Ge | OFR2 | calculated least direct gap 0.26 eV
Pb₄Ga₄GeS₁₂ (P4̄2₁c, no. 114) | rVV10 | calculated least direct gap 2.16 eV; vs experiment: band gap 2.35 eV (tetragonal, approximate)
Zn₂PN₃ (Cmc2₁, no. 36), using the r²SCAN-relaxed structure | G0W0 from r2SCAN | calculated least direct gap 5.25 eV
YNiSb (F-43m) | HSE06+D3 | calculated least direct gap 1.61 eV